Pd3Bi2As [Cmc21] was studied in DFT-r2SCAN, where its volumetric mass density equals 10.95 g/cc, its E_hull (compound itself excluded from the hull) equals 10 meV per atom, its cohesive energy (E_coh) equals 3.60 eV/atom and its N(EF) equals 0.40 per eV per atom.
ZrCu4S4 [I-42m] was studied in DFT-HSE06, where its theoretical energy gap equals 2.78 eV.
Within r2SCAN+rVV10, a (021) slab of ZnNaPO4 [P21/c] is found to have a surface formation energy of 0.63 J m-2.
Within r2SCAN+rVV10, PrAsO3 [P21/c] is found to have an enthalpy of formation of -2.60 eV/atom.
Within r2SCANh, Al8Ga7Ag16AsS32 [I-4] is found to have a volumetric mass density of 4.25 g/cc and an E_hull (compound itself excluded from the hull) of 22 meV per atom.
Within vdW-DF3-opt2, Y2OBr2 [R-3m] is found to have a net magnetic moment μ of 0.00 μB/atom.
Within DFT-r2SCAN, BiZnPt [F-43m] is found to have a net magnetic moment μ of 0.00 μB/atom.
Within r2SCAN+rVV10, Ho2TeSe2 [Fddd] is found to have a B0 of 46 GPa.